Within r2SCAN+rVV10, the 2D heterostructure CdBr₂/PdSe₂ is found to have an interface binding energy of 10.8 meV/Å^2, an interlayer distance of 3.40 Å and an interface dipole of -0.0855 eV.

Fd-3m C(100) on P4mm PbTiO3(100) was studied in r2SCAN+rVV10, where its minimum atom–atom distance between film and substrate equals 1.43 Å.

monoclinic ZrO₂(110) grown on TiO₂(100) (P4₂/mnm) was studied in r2SCAN+rVV10, where its separation work equals 1.13 J m⁻², its minimum atom–atom distance between film and substrate equals 1.84 Å and its interface dipole equals -1.31 eV.

R3m Sb2TeSe2(0001) on F-43m InP(111)B was studied in r2SCAN+rVV10 with HSE06 band edges, where its VBO (film − the substrate) equals -0.444 eV and its CBO (film − the substrate) equals -1.32 eV.

Within r2SCAN+rVV10 with HSE06 band edges, the rhombohedral MgCN₂(011̄2)/tetragonal Ca₄Sb₂O(001) heterojunction is found to have a VBO (film − the substrate) of -2.99 eV and a CBO (film − the substrate) of 0.674 eV.

an AlAsP (P fraction 0.125)/GaAs heterostructure, (001) orientation, at the in-plane lattice constant of AlAs was studied in HSE06 + spin-orbit coupling, where its CBO (second layer − the first layer) equals -0.0437 eV, its VBO (first layer − the second layer) equals -0.636 eV, its theoretical band gap of the first layer equals 1.95 eV and its theoretical band gap of the second layer equals 1.27 eV.

P63/mmc Hf(10-11) on Cmc21 Ag2GeS3(010) was studied in r2SCAN+rVV10 with HSE06 band edges (remark: this method failed a lab check: a barrier's change between two metals on one substrate), where its φ_Bn equals 0.422 eV and its φ_Bp equals 1.20 eV.

fcc Ag(100)/orthorhombic BaSiO₃(001) was studied in r2SCAN+rVV10 with HSE06 band edges (remark: this method failed a lab check: a barrier's change between two metals on one substrate), where its φ_Bn equals 2.64 eV and its φ_Bp equals 3.82 eV.

a SrSn₀.₇₅Ti₀.₂₅O₃/Sr₀.₅Ca₀.₅Zr₀.₅Hf₀.₅O₃ heterostructure, (001) orientation, at the in-plane lattice constant of SrSn₀.₇₅Ti₀.₂₅O₃ was studied in a dielectric-dependent hybrid + spin-orbit coupling, where its VBO (first layer − the second layer) equals 0.0509 eV, its theoretical band gap of the first layer equals 5.16 eV and its theoretical band gap of the second layer equals 6.20 eV.

the cubic OsSi(110)/cubic PbTiO₃(110) heterojunction was studied in r2SCAN+rVV10 with HSE06 band edges, where its VBO (film − the substrate) equals 2.49 eV and its CBO (film − the substrate) equals 0.582 eV.

rhombohedral Sr₂NBr(101̄4) grown on hexagonal MoSe₂(0001), lattice match 2 was studied in r2SCAN+rVV10, where its separation work equals 0.458 J m⁻², its minimum atom–atom distance between film and substrate equals 3.25 Å and its interface dipole equals -1.09 eV.

Within r2SCAN+rVV10 with HSE06 band edges, the cubic GaSb(110)/monoclinic ScNbO₄(110) heterojunction, lattice match 2 is found to have a VBO (film − the substrate) of 4.20 eV and a CBO (film − the substrate) of -0.324 eV.

Within HSE06 + spin-orbit coupling, In0.4375Al0.5Ga0.0625Sb/In0.0625Al0.9375Sb on AlSb(110) is found to have a CBO (second layer − the first layer) of 0.197 eV, a VBO (first layer − the second layer) of 0.326 eV, a theoretical band gap of the first layer of 0.956 eV and a theoretical band gap of the second layer of 1.48 eV.

Within r2SCAN+rVV10 with HSE06 band edges, the cubic CdSe(100)/hexagonal CdS(101̄0) heterojunction is found to have a VBO (film − the substrate) of 0.581 eV and a CBO (film − the substrate) of -0.220 eV.

Within r2SCAN+rVV10, 1T'-MoTe₂(001) grown on antiperovskite Ti₃AlN(100) is found to have a separation work of 1.14 J m⁻², a minimum atom–atom distance between film and substrate of 2.70 Å and a Φ(film) − Φ(substrate) of 0.507 eV.

Within r2SCAN+rVV10, Mo(110) on NaCl(001) (rock salt structure) is found to have an interfacial distance of 2.93 Å.